{"compound": "aqueous [Ca(C₄H₄O₆)(H₂O)₅] complex", "system": "dodecahedral, singlet, ligand bound by 2 alcohol OH and 1 carboxyl O, protonated at coordinated alcohol O ×2; ligand, in any protonation state: L-tartrate", "method": "B3LYP-D4/C-PCM with no outer waters", "Ca–O(carboxyl) distance [angstrom]": 2.409, "shortest bond length from Ca to the ligand's alcohol OH [Å]": 2.483, "longest bond length from Ca to the ligand's alcohol OH [Å]": 2.625, "min. Ca–water bond length [angstrom]": 2.434, "maximum Ca–O(water) bond length [angstrom]": 2.484}